* 4H-silicon carbide, pair made of a Be substitutional on Si and an O interstitial (Be$_\text{Si}$–O$_\text{i}$), 4H polytype, charge -1, spin 1/2, on the quasi-cubic site of Si, about Cs symmetry, nucleus: C with 3 Si at 1.85 to 1.87 Å and 1 Be at 1.92 Å, 3.06 Å from the atom with the most spin: HSE06 hybrid DFT isotropic ¹³C hyperfine coupling a 28.3 MHz, axial ¹³C hyperfine coupling b (A∥ = a + 2b) 2.86 MHz, net spin on the atom (in its Voronoi cell) 0.030 electrons, net s spin on the atom (in its PAW sphere) 0.004 electrons, net p spin on the atom (in its PAW sphere) 0.015 electrons